Task: estimate the DFT-r2SCAN result for the (010) surface plane of W3NiB3 (Cmcm, #63) (non-spin-polarized).
Answer: specific surface energy 3.54 J/m^2

Q: What does DFT-r2SCAN give for the (111) surface of ZrTl (Cmcm)?
A: The work function is 4.17 eV.